Nb4AsP3 [C2], neutral P vacancy (site 1 of 2), 32-atom cell, from the pure elements / r2SCAN+D3(BJ) (remark: doubtful: it includes the strain energy of another functional's geometry) / E_form: 4.9 eV
Sn, thin film exposing the (111) face, ~8 Å thick / PBE / WF: 3.9 eV
AuHO2 [Pmn21], 2D sheet, number of layers: 5 / LDA / calculated energy gap: 0.9 eV
Au2CaSi2 [Fmmm] / PBE / density of states N(E) averaged over approximately EF ± 0.4 eV: 0.295 states/eV per atom